First-principles data

Formula  System  Method  Remark  ¹⁷O C_Q [MHz]  Quadrupolar asymmetry
amorphous InGaZnO₄ quenched at 270 K/ps  O atom (bonded to 2 In and 2 Zn at 1.93 to 2.26 Å), defect-free, melt-quenched sample 8  r²SCAN  such values missed their lab check; a learned potential made the glass  -1.53  0.78